LiRu<sub>5</sub>Hf<sub>4</sub> [#123] by DFT (PBEsol) → bulk modulus 187 GPa